## Mg2GaAl3O8 (No. 1), neutral Mg vacancy (VMg) (site 2 of 2), 28 atoms per supercell, pure elements as reference
r2SCAN results
defect formation enthalpy ΔH_f: 9.00 eV

## ordered Zr0.25Ti0.75Si2 (No. 38), neutral Ti vacancy (VTi) (site 2 of 2), 36 atoms per supercell, pure elements as reference
r2SCAN+SOC results
remark: doubtful: it includes the strain energy of another functional's geometry
defect formation enthalpy ΔH_f: 2.93 eV

## Ti2N2ClBr (No. 160), neutral antisite N on the Cl sublattice (NCl), 24 atoms per supercell, pure elements as reference
PET-OMat-S+D3(BJ) (machine-learned potential) results
defect formation enthalpy ΔH_f: 4.86 eV

## InAlPSb (No. 160), neutral Al vacancy (VAl), 28 atoms per supercell, pure elements as reference
r2SCAN results
remark: doubtful
defect formation enthalpy ΔH_f: 3.26 eV

## MoRu (No. 187), neutral Ru vacancy (VRu), +1.2% biaxial (0001) strain, 36-atom supercell, Mo-rich conditions
PBEsol results
defect formation enthalpy ΔH_f: 3.16 eV

## CaAg (No. 63), neutral Ca vacancy (VCa), supercell of 24 atoms, under silver-rich conditions
PET-MAD-S 1.6 (machine-learned potential) results
defect formation enthalpy ΔH_f: 1.33 eV

## HfZrSe4 (I-4m2), neutral Se vacancy (next to 1 Hf and 2 Zr), 30-atom cell, from the pure elements
MACE-MPA-0 (machine-learned potential) results
defect formation enthalpy ΔH_f: 1.43 eV

## ordered Ga0.5Al0.5As (No. 8), neutral As vacancy (VAs) (site 6 of 8), 32 atoms per supercell, pure elements as reference
r2SCAN results
remark: doubtful: it includes the strain energy of another functional's geometry
defect formation enthalpy ΔH_f: 4.01 eV

## α-Mn-type Re24Ti5, neutral antisite Re on the Ti sublattice (ReTi) (next to 12 Re and 4 Ti), supercell of 29 atoms, under rhenium-rich conditions
PET-MAD-S 1.6 (machine-learned potential) results
defect formation enthalpy ΔH_f: 0.18 eV

## B2 TiRu, neutral antisite Ru on the Ti sublattice (RuTi), supercell of 32 atoms, under titanium-rich conditions
PBE results
defect formation enthalpy ΔH_f: 4.22 eV

## layered hexagonal AlN, neutral N interstitial (N_i), supercell of 48 atoms, under aluminum-rich conditions
PET-OMat-S (machine-learned potential) results
defect formation enthalpy ΔH_f: 7.26 eV

## rock-salt AgCl, neutral Cl interstitial (Cl_i), supercell of 32 atoms, under silver-rich conditions
PET-OMat-S (machine-learned potential) results
defect formation enthalpy ΔH_f: 1.35 eV

## PbSiO3 (No. 221), neutral O vacancy (VO), 40 atoms per supercell, pure elements as reference
SevenNet-0 (machine-learned potential) results
defect formation enthalpy ΔH_f: 4.09 eV

## EuB6 (Pm-3m), neutral Eu vacancy, 28-atom cell, Eu-rich
r2SCAN+D4 results
defect formation enthalpy ΔH_f: 5.72 eV

## Zr10Al6O (No. 162), neutral Zr vacancy (VZr) (site 3 of 3), 34 atoms per supercell, pure elements as reference
PBE results
defect formation enthalpy ΔH_f: 2.14 eV

## Si6C5Ge (No. 146), neutral Si vacancy (VSi) (site 1 of 4), 24 atoms per supercell, pure elements as reference
rSCAN results
remark: doubtful: it includes the strain energy of another functional's geometry
defect formation enthalpy ΔH_f: 5.02 eV

## ordered Sc0.5In0.5N (No. 123), neutral O interstitial defect (O_i), 32 atoms per supercell, pure elements as reference
SevenNet-l3i5+D3(BJ) (machine-learned potential) results
defect formation enthalpy ΔH_f: 0.67 eV

## TaWS2Se2 (No. 156), neutral Se vacancy (VSe) (next to 3 Ta), 24 atoms per supercell, pure elements as reference
PET-OMAD-S (machine-learned potential) results
remark: doubtful: it includes the strain energy of another functional's geometry
defect formation enthalpy ΔH_f: 2.69 eV

## ordered Ge0.375Si0.625 (No. 38), neutral Ge vacancy (VGe) (site 1 of 2), supercell of 32 atoms, under germanium-rich conditions
PET-MAD-S 1.6 (machine-learned potential) results
defect formation enthalpy ΔH_f: 3.84 eV

## ordered Ge0.125Si0.875 (No. 1), neutral antisite Ge on the Si sublattice (GeSi) (site 3 of 7), supercell of 32 atoms, under germanium-rich conditions
PBEsol results
defect formation enthalpy ΔH_f: 0.05 eV

## Mg3ZnO4 (R-3m), neutral Mg-on-Zn antisite, 32-atom cell, from the pure elements
LDA results
remark: doubtful: it includes the strain energy of another functional's geometry
defect formation enthalpy ΔH_f: -2.82 eV

## W3MoS2Se6 (No. 156), neutral antisite S on the W sublattice (SW) (site 2 of 3), 36 atoms per supercell, pure elements as reference
PBE+D3(BJ) results
defect formation enthalpy ΔH_f: 4.80 eV

## AuMnSn (No. 216), neutral Au vacancy (VAu), 24 atoms per supercell, pure elements as reference
r2SCAN results
defect formation enthalpy ΔH_f: 1.85 eV

## In2CS (P3m1), neutral S vacancy, 36-atom cell, from the pure elements
PBEsol results
defect formation enthalpy ΔH_f: 2.39 eV